At the r2SCAN+D4 level, Nb2CSe2 (0001) (P-3m1, No. 164) shows a surface formation energy of 0.16 J/m².
According to r2SCAN+D4, Li2S (P63/mmc, No. 194) has a K_0 of 41 GPa. In experiments on Li2S (Fm-3m), the bulk modulus is 52 GPa.
At the r2SCAN+rVV10 level, Mg6Se7 (P-3m1, No. 164) shows a modulus of rigidity of 29 GPa and a modulus of elasticity in tension of 75 GPa.
According to Boltzmann equation in PET-MAD, on a structure that the potential relaxed and DFT didn't, Mg2AlNbO6 (R3, No. 146) (temperature: 300) has an average lattice thermal conductivity at 300 K from the Boltzmann transport equation with a machine-learned potential of 8.58 W/(m K), a lattice contribution to the thermal conductivity at 300 K, maximum over all directions (Boltzmann transport, machine-learnt potential) of 8.80 W/(m K), a phonon thermal conductivity κ_ph in the direction where it is lowest, from the Boltzmann equation with an ML potential at 300 K of 8.14 W/(m K), an anisotropy factor κ_lat(max)/κ_lat(min) at T = 300 K from the BTE with MLIP force constants of 1.08, an isotropic average of κ_l at 300 K in the absence of isotopic disorder (MLFF-based Boltzmann transport calculation) of 8.63 W/(m K) and a mode-averaged relative phonon linewidth ⟨Γ/ω⟩ (MLFF + BTE, 300 K) of 1.60 %.
At the r2SCAN+rVV10 level, Cu6HfTaTe7I (Cm, No. 8) shows a density ρ of 6.94 g/cm3, an energy above the convex hull of competing phases of 35 meV atom⁻¹ and a cohesive energy (E_coh) of 4.03 eV/atom.
At the r2SCAN level, Fe3S (P4/nmm, No. 129) shows an enthalpy of formation of -0.12 eV/atom.
At the r2SCAN+rVV10 level, Hg4ZnAs2Cl4 (I-4, No. 82) shows a volume of 32.6 A^3/atom.
At the r2SCAN level, tetragonal YOF (P4/nmm) shows a lattice thermal conductivity κ_a at 300 K from r2SCAN BTE calculations of 6.80 W/(m K), a κ_L along b at 300 K (r2SCAN, phonon BTE) of 6.80 W/(m K), a κ_L,c(300 K) from DFT (r2SCAN) + phonon BTE of 3.84 W/(m K), a mean free path above which phonons carry half of the heat at 300 K (Boltzmann transport, r²SCAN) of 4.1 nm, a mean κ_lat at 300 K with no phonon–isotope scattering (r2SCAN phonon BTE) of 5.82 W/(m K) and a Γ_4ph/Γ_total of heat-carrying phonons at 300 K (r2SCAN, BTE) of 9.0 %.